Simulation summary

We ran the RPA on parting layers (on PBEsol's orbitals, with r2SCAN+D4's spacing and relaxation) on CuC2NH2Br [P-1] and found that its RPA exfoliation energy is 14.9 meV/Å^2.
We ran the RPA on parting layers (on PBEsol's orbitals, with r2SCAN+D4's spacing and relaxation) on CdP2O6N2H6 [P-3, #147] and found that its RPA exfoliation energy is 95.8 meV/Å^2.
When LaBiO2I2 [P4mm, #99] is calculated with the RPA on parting layers (on PBEsol's orbitals, with r2SCAN+D4's spacing and relaxation), the RPA exfoliation energy is 12.3 meV/Å^2.
When Ag2SnCl6 [R-3] is calculated with the RPA on parting layers (on PBEsol's orbitals, with r2SCAN+rVV10's spacing and relaxation), the RPA exfoliation energy is 11.3 meV/Å^2.
We ran the RPA on parting layers (on PBEsol's orbitals, with r2SCAN+D4's spacing and relaxation) on BiCu2SbS4 [Pmn21] and found that its RPA exfoliation energy is 58.2 meV/Å^2.
When Ge2S3 [R-3, #148] is calculated with the RPA on parting layers (on PBEsol's orbitals, with optB86b-vdW's spacing and relaxation), the RPA exfoliation energy is 13.1 meV/Å^2.
We ran the RPA on parting layers (on PBEsol's orbitals, with rev-vdW-DF2's spacing and relaxation) on Bi2Se2S [R-3m, #166] and found that its RPA exfoliation energy is 18.3 meV/Å^2.
When Ca2AlO3Cl [P4/nmm, #129] is calculated with the RPA on parting layers (on PBEsol's orbitals, with r2SCAN+rVV10's spacing and relaxation), the RPA exfoliation energy is 13.8 meV/Å^2.